Calculated properties

crystal, case, method, remark, result
parallel bilayer of H-MoTe2 midway between AbA BcB and AbA CaC stacking, "P⊥ = 2 GPa, sites bottom → top, anions uppercase", HSE06-D3(BJ) on r2SCAN+rVV10 geometries, "not checked against measurements; sensitive to the layer spacing, which this method didn't relax", energy (enthalpy) relative to AbA BcB stacking 63.93 meV per unit cell
untwisted bilayer MoS2 with stacking sequence AbA-AbA, "P⊥ = 2 GPa, sites bottom → top, anions uppercase", DFT (LDA), not checked against measurements, energy (enthalpy) relative to AbA BcB stacking 144.00 meV per unit cell; interlayer spacing between the facing atomic planes 3.387 Å
a parallel bilayer of WS2 in AbA AbA stacking, "under a vertical pressure of 0.5 GPa, sites lettered from the bottom, anions in capitals", optB86b-vdW, not checked against measurements; sensitive to the choice of valence shells, energy (enthalpy) relative to AbA BcB stacking 81.48 meV per unit cell; interlayer spacing between the facing atomic planes 3.576 Å
a parallel bilayer of MoSe2 in AbA AbA stacking, "under a vertical pressure of 2 GPa, sites lettered from the bottom, anions in capitals", DFT (LDA), not checked against measurements, energy (enthalpy) relative to AbA BcB stacking 154.45 meV per unit cell; interlayer spacing between the facing atomic planes 3.520 Å